Relaxed structures from a DFT study of interstitial W in Al2O3 (R-3c)

They can include metastable forms and reference structures, such as a clean host or a free molecule. Learned potentials proposed many of the starting structures, and made any amorphous part.

A periodic cell (Al76O114W, charge +5, net moment 1 μB), relaxed in HSE06:
191
Lattice="4.7596 10.9917 -4.3321 7.1393 -9.6178 -4.3321 -11.8989 -1.374 -4.3321" pbc="T T T"
Al 0.032 -0.026 -11.042
Al 0.005 -2.763 -10.575
Al 2.384 1.386 -10.579
Al -2.38 1.374 -10.308
O -3.104 -2.87 -9.755
O 4.025 -1.258 -9.757
O 1.465 0.004 -9.753
O 4.048 1.27 -9.767
O 1.658 2.869 -9.755
O -3.116 5.389 -9.753
O -3.105 -5.394 -9.744
O -0.923 -4.126 -9.736
O 1.649 -2.856 -9.746
O -0.714 -1.27 -9.746
O -3.315 -0.019 -9.707
O 6.192 -0.031 -9.735
O -0.705 1.261 -9.707
O -3.119 2.881 -9.707
O -0.923 4.139 -9.746
Al -4.743 -5.47 -8.893
Al -0.002 -5.482 -8.908
Al -2.366 -1.412 -8.911
Al 2.387 -1.372 -8.916
Al 7.117 -1.392 -8.886
Al -4.799 2.756 -8.911
Al 0.026 2.779 -8.911
Al 4.729 2.75 -8.893
Al -2.384 6.875 -8.916
Al -2.375 -4.127 -8.413
Al 2.366 -4.094 -8.436
Al -4.786 -0.031 -8.417
Al 0.04 -0.007 -8.417
Al 4.747 0.005 -8.421
Al 9.519 2.748 -8.402
Al 2.382 4.129 -8.413
Al -2.393 4.16 -8.417
Al -4.757 8.231 -8.421
Al -4.688 -8.176 -8.337
Al 9.542 -0.096 -8.337
O -3.864 -9.623 -7.595
O -1.663 -8.355 -7.586
O 0.689 -6.752 -7.594
O -4.007 -6.723 -7.571
O -6.208 -5.504 -7.603
O -1.457 -5.488 -7.571
O 3.357 -5.512 -7.56
O 5.497 -4.252 -7.591
O -4.029 -4.229 -7.582
O 0.744 -4.244 -7.562
O -6.415 -2.637 -7.592
O -1.644 -2.64 -7.576
O 3.119 -2.639 -7.585
O 7.874 -2.625 -7.586
O -3.837 -1.39 -7.582
O 0.934 -1.375 -7.574
O 5.693 -1.361 -7.585
O 10.459 -1.411 -7.571
O -6.417 -0.121 -7.574
O -1.64 -0.132 -7.621
O 3.112 -0.114 -7.592
O 7.877 -0.086 -7.595
O -4.054 1.487 -7.621
O 0.743 1.495 -7.582
O 5.492 1.498 -7.603
O -6.224 2.744 -7.576
O 3.298 2.748 -7.582
O -1.445 2.768 -7.621
O -4.046 4.018 -7.582
O 0.729 4.019 -7.576
O 5.447 4.014 -7.571
O -6.408 5.604 -7.582
O -1.656 5.618 -7.574
O 3.102 5.605 -7.571
O -3.836 6.874 -7.592
O 0.924 6.889 -7.562
O -6.422 8.129 -7.603
O -1.654 8.143 -7.585
O -4.047 9.733 -7.585
O -6.348 -8.339 -7.502
O 10.231 1.424 -7.502
O 8.016 2.794 -7.502
Al -2.38 1.374 -7.021
Al 2.232 -6.735 -6.754
Al -4.77 -2.76 -6.753
Al 2.395 1.371 -6.753
Al -4.765 5.511 -6.753
Al -2.364 -6.86 -6.722
Al -7.133 -6.828 -6.71
Al 9.52 -2.766 -6.722
Al 0.013 -2.745 -6.749
Al 4.761 -2.684 -6.748
Al -7.143 1.362 -6.749
Al 7.1 1.359 -6.71
Al -0.009 5.506 -6.749
Al 4.743 5.505 -6.722
Al -2.435 9.587 -6.748
Al -7.155 -1.383 -6.274
Al -2.386 -1.415 -6.287
Al 2.396 -1.383 -6.274
Al -4.792 2.775 -6.287
Al 0.039 2.763 -6.287
Al -2.38 6.888 -6.274
Al 2.189 -9.678 -6.242
Al -4.749 -5.484 -6.243
Al -0.054 -5.463 -6.248
Al 4.803 -5.3 -6.242
Al 7.148 -1.383 -6.247
Al -9.464 2.779 -6.248
Al 4.744 2.751 -6.243
Al 2.379 6.807 -6.248
Al 7.127 6.867 -6.247
O -3.171 0.096 -5.494
O -0.877 1.329 -5.494
O -3.092 2.698 -5.494
O 3.954 -9.606 -5.404
O 6.342 -8.26 -5.404
O 1.693 -8.093 -5.436
O -0.915 -6.862 -5.411
O 3.983 -6.865 -5.404
O 6.424 -5.664 -5.436
O -3.104 -5.606 -5.404
O 1.671 -5.609 -5.405
O -5.49 -4.014 -5.414
O -0.734 -3.994 -5.411
O 4.016 -3.973 -5.403
O -8.062 -2.755 -5.425
O 6.215 -2.766 -5.435
O -3.311 -2.739 -5.393
O 1.451 -2.737 -5.41
O -10.208 -1.491 -5.403
O -5.512 -1.52 -5.426
O -0.747 -1.465 -5.402
O 4.037 -1.483 -5.425
O -7.856 0.112 -5.41
O 1.693 0.109 -5.426
O 6.41 0.103 -5.421
O -10.453 1.357 -5.405
O -5.655 1.38 -5.402
O 3.842 1.374 -5.414
O -7.851 2.633 -5.411
O 1.648 2.624 -5.393
O 6.396 2.628 -5.414
O -5.476 4.237 -5.393
O -0.738 4.208 -5.402
O 4.027 4.237 -5.404
O -3.32 5.534 -5.426
O 1.446 5.483 -5.411
O 6.206 5.497 -5.422
O -0.735 6.748 -5.41
O 4.02 6.761 -5.411
O 1.642 8.374 -5.405
O 6.396 8.367 -5.435
O 3.782 9.635 -5.436
Al -4.831 -0.067 -4.659
Al 0.094 -0.028 -4.659
Al -2.402 4.218 -4.659
Al -2.39 -4.13 -4.576
Al 2.375 -4.093 -4.553
Al -9.492 -0.01 -4.553
Al 4.757 -0.006 -4.584
Al -2.38 1.374 -4.594
Al 2.392 4.117 -4.576
Al 4.773 8.217 -4.561
Al -4.777 -2.773 -4.103
Al 0.005 -2.776 -4.111
Al 4.77 -2.739 -4.088
Al -7.166 1.384 -4.111
Al 2.41 1.372 -4.103
Al 0.022 5.514 -4.111
Al 4.753 5.495 -4.08
Al 2.286 -6.841 -4.005
O 3.127 -5.404 -3.262
O 0.928 -4.132 -3.254
O -1.636 -2.897 -3.262
O 3.114 -2.875 -3.253
O 0.708 -1.26 -3.259
O -6.205 0.017 -3.259
O -1.603 -0.005 -3.26
O 3.295 -0.008 -3.253
O -3.962 1.391 -3.26
O -1.574 2.736 -3.26
O 0.947 4.154 -3.262
O -4.044 -1.206 -3.228
O 0.687 1.223 -3.228
O 3.092 2.852 -3.23
O 3.114 5.38 -3.239
Al -2.423 -1.569 -2.422
Al 2.434 -1.406 -2.416
Al 0.191 2.809 -2.422
W -2.38 1.374 -2.166
Al 0.148 -0.135 -1.91

A periodic cell (Al76O114W, charge +6), relaxed in HSE06:
191
Lattice="4.7596 10.9917 -4.3321 7.1393 -9.6178 -4.3321 -11.8989 -1.374 -4.3321" pbc="T T T"
Al 0.037 -0.032 -11.038
Al 0.006 -2.766 -10.573
Al 2.385 1.388 -10.577
Al -2.38 1.374 -10.262
O -3.103 -2.872 -9.757
O 4.025 -1.256 -9.758
O 1.467 0.004 -9.754
O 4.053 1.272 -9.772
O 1.659 2.871 -9.757
O -3.117 5.39 -9.754
O -3.106 -5.398 -9.744
O -0.923 -4.128 -9.735
O 1.648 -2.854 -9.746
O -0.711 -1.272 -9.746
O -3.316 -0.023 -9.702
O 6.191 -0.035 -9.73
O -0.701 1.261 -9.702
O -3.121 2.884 -9.702
O -0.922 4.142 -9.746
Al -4.739 -5.464 -8.891
Al -0.003 -5.482 -8.909
Al -2.364 -1.419 -8.912
Al 2.388 -1.372 -8.918
Al 7.114 -1.395 -8.882
Al -4.806 2.757 -8.912
Al 0.031 2.784 -8.912
Al 4.722 2.75 -8.891
Al -2.386 6.876 -8.918
Al -2.374 -4.128 -8.411
Al 2.363 -4.088 -8.438
Al -4.79 -0.036 -8.416
Al 0.046 -0.009 -8.416
Al 4.746 0.005 -8.419
Al 2.382 4.13 -8.411
Al -2.395 4.167 -8.416
Al -4.757 8.23 -8.419
Al -4.675 -8.166 -8.319
Al 9.544 -0.111 -8.319
Al 9.519 2.748 -8.344
O -3.87 -9.626 -7.597
O -1.666 -8.355 -7.587
O 0.685 -6.753 -7.599
O -4.003 -6.715 -7.571
O -6.206 -5.507 -7.61
O -1.455 -5.488 -7.571
O 5.5 -4.265 -7.596
O -4.028 -4.228 -7.582
O 0.748 -4.248 -7.557
O -6.416 -2.638 -7.593
O -1.643 -2.642 -7.575
O 3.122 -2.641 -7.584
O 7.876 -2.624 -7.587
O -3.837 -1.394 -7.582
O 0.936 -1.375 -7.571
O 5.695 -1.36 -7.585
O 10.465 -1.42 -7.571
O -6.419 -0.123 -7.571
O -1.638 -0.136 -7.626
O 3.113 -0.116 -7.593
O 7.878 -0.079 -7.597
O -4.058 1.487 -7.626
O 0.746 1.496 -7.582
O 5.492 1.501 -7.61
O -6.226 2.744 -7.575
O 3.296 2.748 -7.582
O -1.443 2.771 -7.626
O -4.048 4.02 -7.582
O 0.73 4.02 -7.575
O 5.437 4.013 -7.571
O -6.407 5.602 -7.582
O -1.657 5.62 -7.571
O 3.101 5.606 -7.571
O -3.836 6.876 -7.593
O 0.925 6.894 -7.557
O -6.426 8.128 -7.61
O -1.653 8.146 -7.584
O -4.049 9.734 -7.585
O -6.337 -8.332 -7.494
O 3.373 -5.524 -7.542
O 10.232 1.41 -7.494
O 8.004 2.8 -7.494
Al -2.38 1.374 -7.066
Al 2.213 -6.718 -6.761
Al -4.772 -2.762 -6.756
Al 0.014 -2.745 -6.751
Al -7.144 1.36 -6.751
Al 2.398 1.37 -6.756
Al -4.766 5.514 -6.756
Al -0.009 5.507 -6.751
Al -2.361 -6.858 -6.72
Al -7.13 -6.822 -6.705
Al 9.519 -2.77 -6.72
Al 4.761 -2.676 -6.749
Al 7.094 1.358 -6.705
Al 4.74 5.507 -6.72
Al -2.443 9.583 -6.749
Al -7.159 -1.385 -6.276
Al -2.389 -1.422 -6.291
Al 2.399 -1.385 -6.276
Al -4.796 2.78 -6.291
Al 0.046 2.764 -6.291
Al -2.38 6.892 -6.276
Al 2.165 -9.686 -6.236
Al -4.747 -5.482 -6.241
Al -0.061 -5.459 -6.248
Al 4.808 -5.276 -6.236
Al 7.149 -1.385 -6.245
Al -9.456 2.782 -6.248
Al 4.741 2.752 -6.241
Al 2.378 6.798 -6.248
Al 7.125 6.867 -6.245
O 1.711 -8.085 -5.454
O 6.422 -5.683 -5.454
O -3.182 0.088 -5.503
O -0.865 1.322 -5.503
O -3.092 2.712 -5.503
O 3.766 9.646 -5.454
O 3.962 -9.536 -5.39
O 6.278 -8.289 -5.39
O -0.911 -6.861 -5.412
O 4.04 -6.907 -5.39
O -3.103 -5.606 -5.403
O 1.684 -5.613 -5.401
O -5.491 -4.016 -5.414
O -0.734 -3.992 -5.411
O 4.013 -3.97 -5.398
O -8.064 -2.756 -5.426
O 6.214 -2.772 -5.44
O -3.313 -2.737 -5.387
O 1.45 -2.735 -5.409
O -10.204 -1.491 -5.398
O -5.516 -1.529 -5.425
O -0.752 -1.461 -5.399
O 4.039 -1.484 -5.426
O -7.854 0.112 -5.409
O 1.702 0.109 -5.425
O 6.41 0.102 -5.422
O -10.463 1.349 -5.401
O -5.649 1.382 -5.399
O 3.844 1.374 -5.414
O -7.85 2.632 -5.411
O 1.647 2.621 -5.387
O 6.393 2.626 -5.414
O -5.473 4.238 -5.387
O -0.738 4.201 -5.399
O 4.026 4.238 -5.403
O -3.325 5.542 -5.425
O 1.445 5.482 -5.411
O 6.203 5.497 -5.425
O -0.736 6.746 -5.409
O 4.018 6.763 -5.412
O 1.64 8.387 -5.401
O 6.391 8.37 -5.44
Al -4.844 -0.077 -4.677
Al 0.109 -0.034 -4.677
Al -2.38 1.374 -4.652
Al -2.405 4.233 -4.677
Al -2.391 -4.131 -4.577
Al 4.757 -0.008 -4.585
Al 2.393 4.117 -4.577
Al 4.776 8.21 -4.559
Al 2.374 -4.09 -4.549
Al -9.488 -0.011 -4.549
Al -4.78 -2.779 -4.106
Al 0.006 -2.78 -4.115
Al 4.771 -2.738 -4.087
Al -7.17 1.385 -4.115
Al 2.417 1.372 -4.106
Al 0.025 5.517 -4.115
Al 4.751 5.494 -4.079
Al 2.271 -6.836 -3.987
O 3.132 -5.409 -3.265
O 0.93 -4.135 -3.255
O -1.633 -2.9 -3.267
O 3.114 -2.878 -3.253
O 0.696 -1.257 -3.264
O -6.196 0.026 -3.264
O -1.66 0.037 -3.274
O 3.291 -0.009 -3.252
O -3.898 1.419 -3.274
O -1.582 2.666 -3.274
O 0.948 4.158 -3.267
O -4.042 -1.187 -3.21
O 0.669 1.215 -3.21
O 3.086 2.85 -3.224
O 3.114 5.378 -3.239
Al -2.428 -1.594 -2.429
Al 2.441 -1.411 -2.417
Al 0.215 2.816 -2.429
W -2.379 1.374 -2.166
Al 0.167 -0.152 -1.904

A periodic cell (Al76O114W, charge +5, net moment 1 μB), relaxed in HSE06:
191
Lattice="4.7596 10.9917 -4.3321 7.1393 -9.6178 -4.3321 -11.8989 -1.374 -4.3321" pbc="T T T"
Al 0.032 -0.027 -11.042
Al 0.005 -2.763 -10.576
Al 2.384 1.386 -10.58
Al -2.38 1.374 -10.308
O -3.104 -2.87 -9.755
O 4.025 -1.258 -9.758
O 1.465 0.004 -9.753
O 4.048 1.27 -9.767
O 1.658 2.869 -9.755
O -3.116 5.388 -9.753
O -3.105 -5.395 -9.744
O -0.923 -4.127 -9.737
O 1.649 -2.856 -9.747
O -0.714 -1.27 -9.747
O -3.315 -0.02 -9.708
O 6.192 -0.032 -9.735
O -0.705 1.261 -9.708
O -3.119 2.88 -9.708
O -0.923 4.138 -9.747
Al -4.743 -5.471 -8.893
Al -0.002 -5.483 -8.908
Al -2.366 -1.412 -8.911
Al 2.387 -1.373 -8.916
Al 7.117 -1.392 -8.886
Al 4.729 2.75 -8.893
Al -4.799 2.755 -8.911
Al 0.026 2.778 -8.911
Al -2.384 6.875 -8.916
Al -2.375 -4.128 -8.413
Al 2.366 -4.095 -8.436
Al -4.786 -0.031 -8.418
Al 0.04 -0.008 -8.418
Al 4.747 0.004 -8.421
Al 9.519 2.747 -8.402
Al 2.382 4.128 -8.413
Al -2.393 4.16 -8.418
Al -4.757 8.23 -8.421
Al -4.688 -8.177 -8.338
Al 9.542 -0.096 -8.338
O -3.864 -9.623 -7.595
O -1.663 -8.356 -7.586
O 0.689 -6.753 -7.594
O -4.007 -6.724 -7.571
O -6.208 -5.505 -7.604
O -1.457 -5.489 -7.572
O 3.357 -5.513 -7.561
O 5.497 -4.252 -7.592
O -4.029 -4.23 -7.582
O 0.744 -4.245 -7.562
O -6.415 -2.638 -7.592
O -1.644 -2.641 -7.576
O 3.119 -2.639 -7.585
O 7.874 -2.626 -7.586
O -3.837 -1.391 -7.582
O 0.934 -1.375 -7.574
O 5.693 -1.361 -7.586
O 10.459 -1.412 -7.571
O -6.417 -0.121 -7.574
O -1.64 -0.133 -7.621
O 3.112 -0.115 -7.592
O 7.877 -0.086 -7.595
O -4.054 1.486 -7.621
O 0.743 1.494 -7.582
O 5.491 1.497 -7.604
O -6.225 2.744 -7.576
O 3.298 2.747 -7.582
O -1.445 2.767 -7.621
O -4.046 4.018 -7.582
O 0.729 4.018 -7.576
O 5.447 4.013 -7.571
O -6.408 5.604 -7.582
O -1.656 5.618 -7.574
O 3.102 5.605 -7.572
O -3.836 6.874 -7.592
O 0.924 6.888 -7.562
O -6.423 8.129 -7.604
O -1.654 8.142 -7.585
O -4.047 9.733 -7.586
O -6.349 -8.34 -7.502
O 10.231 1.423 -7.502
O 8.016 2.793 -7.502
Al -2.38 1.374 -7.021
Al 2.232 -6.735 -6.754
Al -4.77 -2.76 -6.753
Al 2.395 1.371 -6.753
Al -4.765 5.51 -6.753
Al -2.364 -6.861 -6.722
Al -7.133 -6.829 -6.71
Al 9.52 -2.767 -6.722
Al 0.013 -2.745 -6.75
Al 4.761 -2.685 -6.748
Al -7.143 1.362 -6.75
Al 7.1 1.359 -6.71
Al -0.009 5.505 -6.75
Al 4.743 5.504 -6.722
Al -2.435 9.587 -6.748
Al -7.155 -1.384 -6.275
Al -2.386 -1.415 -6.287
Al 2.396 -1.383 -6.275
Al -4.792 2.774 -6.287
Al 0.039 2.762 -6.287
Al -2.38 6.888 -6.275
Al 2.189 -9.678 -6.243
Al -4.749 -5.484 -6.244
Al -0.054 -5.463 -6.249
Al 4.803 -5.301 -6.243
Al 7.148 -1.384 -6.247
Al -9.464 2.778 -6.249
Al 4.744 2.751 -6.244
Al 2.379 6.806 -6.249
Al 7.127 6.867 -6.247
O -3.171 0.095 -5.495
O -0.877 1.328 -5.495
O -3.092 2.698 -5.495
O 3.954 -9.606 -5.404
O 6.342 -8.261 -5.404
O 1.693 -8.093 -5.436
O -0.915 -6.862 -5.412
O 3.983 -6.865 -5.404
O 6.424 -5.664 -5.436
O -3.104 -5.606 -5.405
O 1.672 -5.61 -5.405
O -5.49 -4.014 -5.415
O -0.734 -3.994 -5.411
O 4.016 -3.973 -5.403
O -8.062 -2.755 -5.426
O 6.215 -2.767 -5.435
O -3.311 -2.739 -5.394
O 1.451 -2.738 -5.411
O -10.208 -1.492 -5.403
O -5.512 -1.52 -5.426
O -0.747 -1.465 -5.402
O 4.037 -1.483 -5.426
O -7.856 0.112 -5.411
O 1.693 0.108 -5.426
O 6.41 0.103 -5.421
O -10.453 1.357 -5.405
O -5.655 1.379 -5.402
O 3.842 1.374 -5.415
O -7.851 2.633 -5.411
O 1.648 2.624 -5.394
O 6.396 2.627 -5.415
O -5.476 4.237 -5.394
O -0.738 4.207 -5.402
O 4.027 4.236 -5.405
O -3.32 5.533 -5.426
O 1.446 5.483 -5.411
O 6.206 5.497 -5.423
O -0.735 6.747 -5.411
O 4.02 6.76 -5.412
O 1.642 8.374 -5.405
O 6.396 8.366 -5.435
O 3.782 9.634 -5.436
Al -4.831 -0.068 -4.659
Al 0.094 -0.029 -4.659
Al -2.402 4.217 -4.659
Al -2.39 -4.131 -4.576
Al 2.375 -4.094 -4.554
Al -9.492 -0.01 -4.554
Al 4.757 -0.007 -4.584
Al -2.38 1.373 -4.595
Al 2.392 4.117 -4.576
Al 4.773 8.216 -4.561
Al -4.777 -2.773 -4.104
Al 0.005 -2.776 -4.111
Al 4.77 -2.74 -4.089
Al -7.166 1.384 -4.111
Al 2.41 1.372 -4.104
Al 0.022 5.514 -4.111
Al 4.753 5.494 -4.081
Al 2.285 -6.842 -4.006
O 3.127 -5.405 -3.263
O 0.929 -4.133 -3.254
O -1.636 -2.897 -3.262
O 3.114 -2.876 -3.254
O 0.708 -1.261 -3.26
O -6.205 0.017 -3.26
O -1.603 -0.005 -3.261
O 3.295 -0.008 -3.253
O -3.962 1.39 -3.261
O -1.574 2.736 -3.261
O 0.947 4.153 -3.262
O -4.044 -1.206 -3.229
O 0.687 1.223 -3.229
O 3.092 2.852 -3.23
O 3.114 5.38 -3.24
Al -2.423 -1.569 -2.422
Al 2.434 -1.407 -2.416
Al 0.191 2.808 -2.422
W -2.38 1.374 -2.166
Al 0.148 -0.135 -1.911

A periodic cell (Al76O114W, charge +5, net moment 1 μB), relaxed in HSE06:
191
Lattice="4.7596 10.9917 -4.3321 7.1393 -9.6178 -4.3321 -11.8989 -1.374 -4.3321" pbc="T T T"
W 2.38 1.374 -11.263
Al -0.16 -0.094 -11.06
Al 0.011 -2.788 -10.598
Al -2.411 1.386 -10.588
O -0.922 -4.127 -9.76
O -3.105 -2.855 -9.755
O 1.654 -2.872 -9.752
O 1.57 0.029 -9.786
O 3.951 1.345 -9.786
O 1.62 2.748 -9.786
O -0.934 4.125 -9.752
O -3.113 -5.361 -9.739
O -0.707 -1.278 -9.729
O 4.07 -1.242 -9.719
O -3.295 -0.004 -9.745
O 6.22 0.026 -9.729
O -0.731 1.218 -9.719
O -3.1 2.859 -9.731
O -3.116 5.374 -9.745
Al -4.765 -5.46 -8.905
Al 0.015 -5.48 -8.91
Al 2.414 -1.47 -8.919
Al -2.41 -1.387 -8.903
Al 7.166 -1.394 -8.903
Al -4.748 2.746 -8.892
Al -0.099 2.767 -8.919
Al 4.826 2.825 -8.919
Al -2.373 6.849 -8.91
Al 2.38 1.374 -8.783
Al -4.822 -8.192 -8.486
Al -4.773 8.164 -8.486
Al -2.376 -4.094 -8.44
Al 2.386 -4.142 -8.418
Al -0.081 -0.065 -8.388
Al -4.734 0.006 -8.419
Al 4.857 -0.038 -8.388
Al 9.494 -0.011 -8.44
Al -2.399 4.127 -8.418
Al 2.365 4.225 -8.388
O 3.102 0.055 -7.668
O 0.877 1.408 -7.668
O 3.162 2.659 -7.668
O -4.067 -9.667 -7.592
O -6.424 -8.355 -7.577
O -1.579 -8.132 -7.592
O -4.019 -6.777 -7.567
O 0.736 -6.747 -7.577
O -6.218 -5.498 -7.582
O 3.308 -5.488 -7.572
O -1.437 -5.436 -7.583
O -4.027 -4.241 -7.581
O 0.745 -4.222 -7.58
O 5.485 -4.227 -7.571
O -6.438 -2.624 -7.581
O -1.647 -2.621 -7.595
O 3.116 -2.591 -7.571
O 7.874 -2.635 -7.582
O -3.839 -1.379 -7.582
O 0.957 -1.356 -7.588
O 5.691 -1.385 -7.56
O 10.447 -1.368 -7.581
O -6.402 -0.13 -7.596
O -1.665 -0.114 -7.56
O 7.853 -0.116 -7.595
O -4.023 1.486 -7.571
O 5.456 1.506 -7.587
O 10.186 1.473 -7.583
O -6.21 2.74 -7.59
O -1.421 2.719 -7.571
O 8.044 2.755 -7.58
O -4.026 4.002 -7.572
O 0.728 3.972 -7.588
O 5.446 3.994 -7.571
O -6.407 5.607 -7.582
O -1.648 5.588 -7.58
O 3.115 5.621 -7.56
O -3.83 6.858 -7.577
O 0.934 6.859 -7.595
O -1.608 8.085 -7.583
O -6.399 8.151 -7.567
O -3.873 9.555 -7.592
Al -7.153 -6.869 -6.74
Al 2.388 -6.859 -6.74
Al -2.381 -6.683 -6.728
Al -4.749 -2.757 -6.747
Al -0.014 -2.761 -6.743
Al 4.772 -2.752 -6.722
Al 9.522 -2.735 -6.747
Al -7.061 1.373 -6.749
Al -2.389 1.365 -6.722
Al 7.158 1.367 -6.743
Al -4.753 5.483 -6.74
Al -0.003 5.515 -6.743
Al 4.758 5.509 -6.722
Al -2.217 9.526 -6.728
Al 2.38 1.374 -6.481
Al 2.409 -9.589 -6.266
Al -4.799 -5.485 -6.266
Al 0.027 -5.475 -6.256
Al -2.386 -1.382 -6.257
Al 7.15 -1.376 -6.257
Al -2.374 6.836 -6.256
Al 2.377 6.879 -6.257
Al 4.737 -5.475 -6.25
Al -7.083 -1.42 -6.227
Al 2.352 -1.439 -6.215
Al -9.507 2.82 -6.227
Al -4.73 2.757 -6.249
Al -0.042 2.805 -6.215
Al 4.831 2.756 -6.215
Al 7.133 6.839 -6.25
Al -9.519 0 -5.978
O 4.036 -9.727 -5.428
O 1.66 -8.124 -5.42
O 6.393 -8.11 -5.427
O 3.833 -6.858 -5.413
O -0.959 -6.846 -5.387
O -3.132 -5.619 -5.397
O 1.647 -5.614 -5.399
O 6.404 -5.578 -5.42
O -5.493 -4.008 -5.428
O -0.735 -4.015 -5.413
O 4.018 -3.983 -5.413
O -8.071 -2.774 -5.426
O -3.299 -2.753 -5.423
O 1.44 -2.766 -5.407
O 6.201 -2.724 -5.403
O -10.283 -1.519 -5.422
O -5.466 -1.493 -5.407
O -0.728 -1.501 -5.434
O 4.001 -1.425 -5.408
O -7.822 0.098 -5.422
O -3.079 0.114 -5.403
O 1.66 0.099 -5.373
O 6.424 0.12 -5.434
O -10.452 1.421 -5.423
O -5.652 1.365 -5.42
O -0.854 1.37 -5.408
O 3.844 1.388 -5.373
O -7.84 2.641 -5.426
O -3.078 2.634 -5.413
O 1.636 2.635 -5.373
O 6.435 2.63 -5.407
O -5.475 4.231 -5.413
O 3.994 4.177 -5.408
O -0.735 4.258 -5.407
O -3.305 5.503 -5.399
O 1.444 5.503 -5.434
O 6.2 5.471 -5.413
O 4.019 6.732 -5.403
O -0.729 6.766 -5.413
O 6.388 8.334 -5.42
O 1.646 8.356 -5.423
O 3.82 9.602 -5.407
Al 4.739 -8.239 -4.578
Al -2.375 -4.089 -4.57
Al 2.373 -4.131 -4.56
Al -0.037 -0.06 -4.572
Al -4.725 -0.013 -4.573
Al 4.831 -0.003 -4.572
Al -2.383 4.132 -4.56
Al 2.347 4.184 -4.572
Al 4.731 8.221 -4.573
Al -7.063 1.402 -4.154
Al 2.394 -6.855 -4.086
Al -4.737 -2.765 -4.108
Al -0.007 -2.773 -4.087
Al 4.749 -2.755 -4.082
Al -2.38 1.387 -4.082
Al 2.38 1.374 -4.128
Al -0.017 5.515 -4.087
Al 4.772 5.49 -4.082
O -1.654 -2.855 -3.25
O 3.099 -2.862 -3.258
O 0.71 -1.26 -3.264
O -4.032 1.265 -3.25
O -1.648 2.869 -3.258
O 0.934 4.138 -3.264
O 3.099 -5.384 -3.24
O 0.919 -4.129 -3.239
O -4.038 -1.261 -3.249
O -6.239 0 -3.235
O -1.432 0.018 -3.249
O 3.112 5.354 -3.249
O 3.208 0.09 -3.099
O 0.854 1.298 -3.099
O 3.078 2.733 -3.099
Al -2.392 -1.379 -2.415
Al 2.34 -1.441 -2.417
Al -0.038 2.816 -2.417
Al -0.068 -0.026 -1.895
